Simulation summary

We ran LDA+SOC on NbW3S7Se (P3m1) and found that its density of states within about 0.4 eV of the Fermi level is 0.220 states/eV per atom.